Simulation summary

cesium vanadium sulfide Cs4V2S5 (space group Cm)
functional: LDA
remark: doubtful: it includes the strain energy of another functional's geometry
ΔHf: -0.94 eV/atom

GeSc2Se2Te2 (space group Imm2)
functional: PBE
remark: doubtful: it includes the strain energy of another functional's geometry
ΔHf: -0.97 eV/atom